Calculated properties

famatinite-type Cu3SbSe4, Ge_Sb defect, on 1 of 4 sublattice sites
functional: PBE+D3(BJ)
density of states within about 0.4 eV of the Fermi energy: 0.417 states/eV per atom

TiNbAlC (No. 164), Hf_Nb defect, on 1 of 8 sublattice sites
functional: DFT-r2SCAN
density of states within about 0.4 eV of the Fermi energy: 0.326 states/eV per atom

WMoGeSi3 (No. 99)
functional: DFT (LDA)
density of states within about 0.4 eV of the Fermi energy: 0.149 states/eV per atom

Ta2WMoP4 (No. 8), As_P defect (next to 2 Mo and 4 Ta), 25% As substitution
functional: optB88-vdW
density of states within about 0.4 eV of the Fermi energy: 0.428 states/eV per atom

Ru3Pt (Imm2)
functional: DFT-r2SCAN
density of states within about 0.4 eV of the Fermi energy: 1.015 states/eV per atom

epsilon-Ag3Sn (Pmmn), Zn substituting for Ag (site 1 of 2), 8.33% Zn
functional: DFT-PBE
remark: doubtful: the k-mesh, or the interpolation on it, may be too coarse
density of states within about 0.4 eV of the Fermi energy: 0.251 states/eV per atom

ScZr4AlN2 (No. 187)
functional: PBE+rVV10L
density of states within about 0.4 eV of the Fermi energy: 0.681 states/eV per atom

TaWSe3Te (No. 156), neutral Te_Ta defect, 24-site supercell
functional: DFT-r2SCAN
remark: doubtful
density of states within about 0.4 eV of the Fermi energy: 0.246 states/eV per atom

Sn2SSeTe2 (No. 156), neutral V_Te defect (site 1 of 2), 24-site supercell
functional: DFT (LDA)
density of states within about 0.4 eV of the Fermi energy: 0.374 states/eV per atom

BaZn2P2 (No. 139)
functional: optB88-vdW
density of states within about 0.4 eV of the Fermi energy: 0.083 states/eV per atom

Sn2GeTe6, 2D form
functional: DFT-PBEsol
density of states within about 0.4 eV of the Fermi energy: 0.551 states/eV per atom

HfZrCN (No. 160)
functional: rSCAN
density of states within about 0.4 eV of the Fermi energy: 0.230 states/eV per atom

Al2TaNbTe8, 2D form
functional: DFT (LDA)
density of states within about 0.4 eV of the Fermi energy: 0.398 states/eV per atom

palladium diselenide (PdSe2) (No. 205), I_Se defect, on 1 of 16 sublattice sites
functional: DFT (LDA)
density of states within about 0.4 eV of the Fermi energy: 0.574 states/eV per atom

Sn5C3 (No. 215)
functional: DFT-PBE
density of states within about 0.4 eV of the Fermi energy: 0.276 states/eV per atom

HfZr2N3 (P-3m1)
functional: AM05
density of states within about 0.4 eV of the Fermi energy: 0.295 states/eV per atom

RuIr3Si8 (Cmmm)
functional: revPBE
density of states within about 0.4 eV of the Fermi energy: 0.443 states/eV per atom

SnGe9 (No. 8)
functional: DFT (LDA)
density of states within about 0.4 eV of the Fermi energy: 0.046 states/eV per atom

CaTaO3 (No. 221)
functional: DFT-PBEsol
density of states within about 0.4 eV of the Fermi energy: 0.231 states/eV per atom

Ti3NbSi8 (No. 38)
functional: DFT-PBEsol
density of states within about 0.4 eV of the Fermi energy: 0.334 states/eV per atom

In3SbBi2 (No. 156), Ge_In defect (next to 1 Bi and 3 Sb), 8.33% Ge substitution
functional: DFT-PBEsol
density of states within about 0.4 eV of the Fermi energy: 0.159 states/eV per atom

LiPdGa2 (No. 225), Cu_Pd defect, on 1 of 8 sublattice sites
functional: DFT-PBEsol
remark: doubtful: the k-mesh, or the interpolation on it, may be too coarse
density of states within about 0.4 eV of the Fermi energy: 0.239 states/eV per atom

HfNbCN (No. 160), neutral B_i defect, 28-site supercell
functional: LAK
density of states within about 0.4 eV of the Fermi energy: 0.299 states/eV per atom

TaSi4C5 (No. 44), P_Si defect (site 2 of 2), 25% P substitution
functional: DFT-PBE
density of states within about 0.4 eV of the Fermi energy: 0.234 states/eV per atom